Simulation summary

Task: estimate the hybrid DFT (HSE06) result for B on Al's site next to B on Al's site in wurtzite AlN in P63mc (charge -1, spin 1/2, about C1 symmetry, nucleus: Al with 4 N at 1.89 to 1.94 Å, 2.47 Å from the atom with the most spin) (remark: this charge is never the stable one).
Answer: e²qQ/h of ²⁷Al -2.06 MHz, η$_{EFG}$ 0.44, site spin magnetisation (Voronoi-cell integration) 0.072 electrons, s-projected spin magnetization within the atom's PAW sphere -0.001 electrons, local p-channel spin population (PAW-sphere projection) 0.011 electrons and atomic d spin population ρ$_{d}$ (PAW sphere) 0.015 electrons

Task: estimate the PBEsol on HSE06 geometries result for a nitrogen–germanium defect pair (N$_\text{O}$–Ge$_\text{Al}$) in α-Al$_{2}$O$_{3}$ in R-3c, #167 (charge +1, spin 1/2, about C1 symmetry, nucleus: Al with 5 O at 1.86 to 1.98 Å and 1 N at 1.92 Å, 1.92 Å from the atom with the most spin).
Answer: e²qQ/h of ²⁷Al -4.20 MHz and site spin magnetisation (Voronoi-cell integration) 0.000 electrons